Computed values

ordered K0.6Na0.4I (010) surface (Immm), 6.8 Å thick layer by GGA-PBEsol -> surface energy σ 0.1 J/m²
Y4ZnC2Bi (P-6m2), (11-20) surface, 9.1 Å film by r²SCAN -> surface energy σ 0.9 J/m²
ordered AgCl0.5Br0.5 (100) surface (Fmm2), 11.2 Å thick layer by GGA-PBEsol -> surface energy σ 0.1 J/m²
Ti3V2N4 (110) surface (C2/m), 11.1 Å thick layer by PET-OMat-S (machine-learned potential) -> surface energy σ 2.8 J/m²
CsIO3 (Pmn21), (100) surface, 13.1 Å film by r2SCAN+rVV10 (remark: doubtful: it includes the strain energy of another functional's geometry) -> surface energy σ 0.3 J/m²
SrFe2P2 (I4/mmm), (101) surface, 7.1 Å film by r²SCAN (remark: doubtful: it includes the strain energy of another functional's geometry) -> surface energy σ 1.2 J/m²
InGa2As2Sb (100) surface (Imm2), 6.3 Å thick layer by GGA-PBEsol -> surface energy σ 0.6 J/m²
CsAuSe3 (C2/c), (001) surface, 14.1 Å film by HSE -> surface energy σ 0.1 J/m²
Au3Al2 (100) surface (Pnma), 6.0 Å thick layer by BLYP (remark: doubtful: it includes the strain energy of another functional's geometry) -> surface energy σ 0.6 J/m²
BaLaAu4 (100) surface (I-4m2), 4.2 Å thick layer by r²SCAN -> surface energy σ 0.8 J/m²
CuInSn (101) surface (P42/mmc), 7.3 Å thick layer by HSE12 (remark: doubtful: it includes the strain energy of another functional's geometry) -> surface energy σ 0.6 J/m²
BaCaSb (100) surface (P4/nmm), 4.9 Å thick layer by DFT-LDA (remark: doubtful: it includes the strain energy of another functional's geometry) -> surface energy σ 0.5 J/m²